First-principles data

LDA run on FeAs2 (Pnnm), (010) surface, 17.6 Å film (remark: doubtful) finished: work function = 5.22 eV
PBEsol run on WMo(001) (#74), 17.8 Å film finished: work function = 4.79 eV
PBEsol run on CrCo(110) (#123), 5.2 Å film (remark: doubtful) finished: work function = 4.72 eV
PBE run on Sc2Pb(10-10) (#194), 8.9 Å film finished: work function = 3.55 eV
r²SCAN run on TiTaNbC3(11-20) (#156), 4.6 Å film finished: work function = 3.97 eV
r²SCAN+rVV10 run on TaVN2(100) (#44), 7.1 Å film finished: work function = 4.51 eV
LDA run on CoNiSi2(100) (#31), 4.7 Å film finished: work function = 4.86 eV
r²SCAN run on L10 PdPt (P4/mmm), (110) surface, 5.8 Å film finished: work function = 5.35 eV
LDA run on TaNbC(11-20) (#156), 7.8 Å film finished: work function = 3.35 eV
PBE+D3(BJ) run on MgZnAsCl (#156), ultrathin sheet, 2 layers (remark: doubtful) finished: work function = 2.64 eV
BLYP run on YAl2N3(10-10) (#164), 5.4 Å film finished: work function = 4.07 eV
optB88-vdW run on TaSnSe4 (P2/m), sheet, 2 layers finished: work function = 5.63 eV